Computed values

| crystal | space group | system | functional | remark | result |
|---|---|---|---|---|---|
| the product complex of the gas-phase ligand exchange Cu(dmap)2 + Al(CH3)2Cl → Cu(dmap)Cl + Al(dmap)(CH3)2 | - | doublet; dmap: 1-dimethylamino-2-propoxide | PW6B95-D3(BJ)//ωB97X-D3(BJ) | not checked against measurements | enthalpy at 298 K relative to the separated reactants -244.3 kJ/mol |
| NiSi(010) (Pnma, b < a and b < c) with 3.5 N atoms per nm² adsorbed on the clean surface | - | reaction 1/2 N2(g) → N(surface), 1.13 nm² cell | RPBE//r2SCAN+rVV10 | not checked against measurements; a rebuilt layer, which a real surface needn't reach; the starting surface has a lower form | mean reaction energy (from zero up to this coverage) -0.45 eV; mean reaction energy (from 0.9 per nm² up to this coverage) -0.43 eV |
| amorphous In-Ga-O with In:Ga = 3:1 | - | O atom (bonded to 3 In and 1 Ga; 2.94 Å from the defect) at an O vacancy (charge 0; the missing O was bonded to 2 In and 1 Ga; nearest metals In at 1.6 Å, Ga at 1.6 Å, In at 2.3 Å, In at 3.2 Å and Ga at 3.5 Å) | r²SCAN | not checked against measurements; a learned potential made the glass; with the core hole its sign may differ | initial-state O 1s binding-energy shift (relative to its element's mean in the defect-free film) -0.12 eV; initial-state O 1s binding-energy shift (relative to the same atom without the defect) -0.04 eV |
| dissociation of adsorbed SiF2I2 into adsorbed SiFI2 and F on the Co/Si-terminated CoSi2(110) surface | - | - | harmonic transition-state theory on rev-vdW-DF2 | this method missed its lab check on barriers; the path may rise further; only an estimate, as no saddle converged | log10 of the forward rate constant in s⁻¹ (200 °C) 11.5; log10 of the forward rate constant in s⁻¹ (300 °C) 11.6; log10 of the forward rate constant in s⁻¹ (400 °C) 11.7; log10 of the backward rate constant in s⁻¹ (300 °C, per site at unit coverages) 4.2; log10 of the reaction probability per collision from the gas (300 °C) 0.0 |
| rhodium | Fm-3m | freestanding 3.08-nm-thick (111)-oriented thin film, 14 atomic layers, with 8 H atoms/nm² adsorbed in an ordered layer on the top face, 300 K, current along [1-21] | RPBE on rescaled r2SCAN geometries | not checked against measurements; functionals differ widely on its moments | ballistic conductance per width (Fermi level shifted by -0.2 eV) 69.0 G₀/nm; ballistic conductance per width (Fermi level shifted by -0.1 eV) 68.8 G₀/nm; ballistic conductance per width (Fermi level shifted by +0.1 eV) 66.2 G₀/nm; ballistic conductance per width (Fermi level shifted by +0.2 eV) 66.7 G₀/nm |
| interstitial Cl in amorphous In-Zn oxide (In:Zn = 1:2) | - | mean over sites | HSE06 (relaxed in HSE06) | a learned potential made the glass; not checked against measurements; a lower hop is often missed; one hop doesn't show how mobile it is; the sites that gave a value needn't be typical | lowest single-hop barrier (charge -1, Cl moves to another place) 1.04 eV |
| vacant O site near the interface between SiO2 and relaxed Si0.5Ge0.5(001) | - | 0.1 Å into the Si0.5Ge0.5 from interface 1, total charge 0, reaction: Si-Si + H2 → Si-H + H-Si | HSE06 + transition-state theory with a kT/h prefactor | one path at one site in one model; the reactants have a lower arrangement; not checked against measurements | log10 of the zero-point-corrected forward rate per second (at 125 °C) -5.7; log10 of the zero-point-corrected forward rate per second (at 400 °C) 2.1 |
| gas-phase dissociative electron attachment e⁻ + PdMe2(PMe3) → PdMe2⁻ + PMe3 | - | - | ωB97M-V//ωB97X-D3(BJ) | not checked against measurements | thermochemical threshold energy at 0 K 0.40 eV |
| Si-O bond breaking by acid hydrolysis (H3O⁺, aqueous) in the Si(OH)2F-OSi(OH)3 cluster model of SiO2 | - | 6 further explicit waters, etchant at 1 mol/L, associative path | PBE0-D3(BJ)/SMD//B3LYP-D4 | this method missed its lab check; probably too high, as the hydronium must stay beside the bond | Gibbs energy barrier at 25 °C (largest rise from the reactants or any minimum reached first) 58.8 kJ/mol; log10 of the Eyring rate per bond in s⁻¹ (25 °C, 1 mol/L of etchant) 2.5 |
| bare WC(0001), ending in W | - | ordered monolayer of the thiol C12H26S (R-SH → RS* + ½ H2, R = dodecyl) | optB88-vdW on rev-vdW-DF2 geometries | this kind of calculation missed its lab check | packing density with the lowest energy per molecule (out of 3.9, 4.55 and 5.47) 3.90 molecules/nm² |
| antipolar orthorhombic (Pbca) HfO2 with Y on 12.5% of the cation sites, Ti on 6.25% of the cation sites and compensating vacancies on 3.12% of the O sites | - | stress-free, one quasi-random Hf26Y4Ti2O62 cell | r²SCAN | not checked against measurements; the polar phase is strongly distorted | energy relative to the polar Pca21 phase -10.2 meV per formula unit |
| zinc-blende ZnTe | - | Te-site Br, in the growth that favours it most, with chemical potentials relative to the elements of -1.52 eV for Br and -1.07 eV for Te | r2SCAN+rVV10 with HSE06 band edges | not checked against measurements | formation energy with Fermi level at valence band top (charge +1) -0.34 eV; formation energy with Fermi level at valence band top (charge 0) 1.95 eV; formation energy with Fermi level at valence band top (charge -1) 3.37 eV; formation energy with Fermi level in mid gap 0.82 eV |